Simulation summary

BaAu₂SnS₄ [I222] by HSE06 → mean electron effective mass 0.38 electron masses
InScAlN₃ [C2/m] by PBEsol → mean electron effective mass 0.56 electron masses
In₂LuAlSe₆ [R3] by PBEsol → mean electron effective mass 0.11 electron masses
NaCa₂TaO₅ [Immm] by r²SCAN+D3(BJ)-ATM → mean electron effective mass 1.58 electron masses
Cs2PoCl6 [Fm-3m] by r2SCAN → mean electron effective mass 0.69 electron masses
ScAg₃As₂O₈ [C2/m] by PBEsol → mean electron effective mass 0.36 electron masses
Zn2GeSiSbP3 [P1] by rev-vdW-DF2 → mean electron effective mass 0.18 electron masses
HgIn₂SeTe₃ [P1] by vdW-DF-cx → mean electron effective mass 0.06 electron masses
InAlTe₃ [P2₁/m] by PBEsol → mean electron effective mass 0.45 electron masses
MgZn₂Se₃ [P6₃mc] by PBEsol → mean electron effective mass 0.12 electron masses
CaTaNO₂ [P4mm] by r2SCAN → mean electron effective mass 0.60 electron masses
CsCaBr₂Cl [Cmmm] by TASK → mean electron effective mass 0.80 electron masses
AgCuCdGeSe₄ [I4̄] by HSE06 → mean electron effective mass 0.09 electron masses
LaAlIn₂O₆ [R3̄] by r²SCAN+D3(BJ)-ATM → mean electron effective mass 0.40 electron masses
YSO [Cmce] by r2SCAN (remark: doubtful) → mean electron effective mass 0.54 electron masses
ordered Cd₀.₈Zn₀.₂Se [I4̄m2] by AM05 → mean electron effective mass 0.07 electron masses
ordered Cs₀.₅K₀.₅MgSb [P4mm] by PBEsol → mean electron effective mass 0.28 electron masses
Ca₂OPo [P4/nmm] by LDA → mean electron effective mass 0.29 electron masses
AgTeS [P1] by OFR2 → mean electron effective mass 0.40 electron masses
PbCd₃Se₂S₂ [C2] by MS1 → mean electron effective mass 0.83 electron masses
Pb₃Sn₃Se₂S₄ [P1] by revTPSS (remark: doubtful) → mean electron effective mass 0.24 electron masses
BaSrCdF6 [Imm2] by GAM → mean electron effective mass 0.57 electron masses
Pb7S5Se2 [R3m] by GAM → mean electron effective mass 0.62 electron masses
NaGaPbO₄ [I4̄] by MS0 → mean electron effective mass 0.45 electron masses
Al₅Sb₃Se₃ [Pmm2] by PBEsol → mean electron effective mass 0.20 electron masses
SbPO₅ [P4/nmm] by AK13 → mean electron effective mass 0.36 electron masses
Sr₂ZnO₃ [Immm] by r2SCAN (remark: doubtful: two programs disagree under PBEsol) → mean electron effective mass 0.41 electron masses
Ag₂CdO₄ [I4₁/a] by LAK → mean electron effective mass 2.25 electron masses
CsRb2TcO4 [I-4] by HLE17 → mean electron effective mass 2.80 electron masses
Cu₄TiTe₂S₂ [Fmm2] by HISS → mean electron effective mass 0.61 electron masses
BaInP [P3m1] by HLE17 → mean electron effective mass 0.26 electron masses
Rb2SnMg2Te4 [C2/m] by PBEsol → mean electron effective mass 0.43 electron masses